When the In-vacancy pair (In(Ge)–V(Ge)) in Ge-I (at the measured lattice, charge -1, atom: Ge with 3 Ge at 2.46 to 2.49 Å and 1 In at 2.83 Å, 2.2 Å from the defect) is calculated with HSE06 ΔSCF on r2SCAN geometries (remark: such values missed their lab check; the ground state's spin is unsure; one k-point can split like atoms by about 0.3 eV), the core-level Ge 2p binding-energy shift (relative to the perfect crystal) is -0.79 eV.
We ran PBEsol ΔSCF on r2SCAN geometries on Sc on Ge's site in rutile GeO2 (P42/mnm) (charge -1, atom: Ge with 6 O at 1.84 to 1.93 Å, 2.9 Å from the defect) (remark: such values missed their lab check) and found that its core-level Ge 2p binding-energy shift (relative to the perfect crystal) is -0.49 eV.